Calculated properties

We ran r2SCAN+rVV10 on the etch step (*Si)2(*SiCl)SnCl + Cl2(g) → (*Si)(*SiCl)SnCl2 + *SiCl (Cl2 breaking the Sn-Si back bond; Sn in place of the reacting Si atom) on Cl-terminated Si(100)-(2×1) (one Cl per dimer atom) (1.18 nm² cell) (remark: this method missed its lab check on barriers; a higher saddle may lie on the way; a lower path may exist) and found that its energy barrier from the adsorbed reactants to the transition state is 0.50 eV, its ΔE<sub>TS</sub> vs. isolated reactants is 0.28 eV, its reverse barrier height is 1.93 eV and its ΔE‡_overall (maximum of E<sub>j</sub> − E<sub>i</sub> with state j after state i) is 0.50 eV.
We ran ωB97M-V//r2SCAN+rVV10 on the reaction O-H* + SiH2(NEt2)2 → O-SiH2(NEt2)* + HNEt2 (first ligand exchange) on amorphous SiO<sub>2</sub> with 4.1 OH/nm² (1.45 nm² cell) (remark: r2SCAN+rVV10 missed its lab check on barriers; a higher saddle may lie on the way; one patch of a glass that a learned potential made) and found that its activation barrier from the adsorbed state is 0.22 eV, its energy of the transition state above the separated reactants is -0.97 eV and its max(E<sub>j</sub> − E<sub>i</sub>) over all states i and later states j of the reaction path, including the desorbed state is 0.22 eV.
We ran rev-vdW-DF2//r2SCAN+rVV10 on the reaction O-H* + EtI → O-C2H5* + HI (EtI = iodoethane) on amorphous Al<sub>2</sub>O<sub>3</sub> with 7.2 OH/nm² (1.11 nm² cell) (remark: r2SCAN+rVV10 missed its lab check on barriers; one patch of a glass that a learned potential made; other bonds change too; the slab has a lower form) and found that its E<sub>a</sub> from the adsorbed state is 0.83 eV, its saddle-point energy relative to the isolated reactants is 0.24 eV and its largest E<sub>a</sub> from a path minimum is 0.93 eV.
When the reaction SiCl4(g) → SiCl3* + Cl* (dissociative adsorption) at neighbouring atoms of two dimers in one row (bare Ge and bare Ge) on Si(001)-(2×1) with all other surface sites capped by H (2.36 nm² cell) is calculated with rev-vdW-DF2//r2SCAN+rVV10 (remark: r2SCAN+rVV10 missed its lab check on barriers; a barrierless path may exist), the activation barrier from the adsorbed state is 0.22 eV, the energy of the transition state above the separated reactants is -0.15 eV, the activation energy of the reverse reaction is 1.78 eV and the overall barrier height, largest energy difference between any state and a later, higher one is 0.22 eV.
When the reaction N-H* + AlEt3 → N-AlEt2* + C2H6 (first ligand exchange) on β-Si<sub>3</sub>N<sub>4</sub> (0001) surface with NH<sub>2</sub> and NH densities of 6.0 and 6.0 nm⁻², respectively (1.50 nm² cell) is calculated with HSE06-D3(BJ)//r2SCAN+rVV10 (remark: r2SCAN+rVV10 missed its lab check on barriers), the activation barrier from the adsorbed state is 1.20 eV, the energy of the transition state above the separated reactants is -0.52 eV and the reverse barrier from the adsorbed products is 1.26 eV.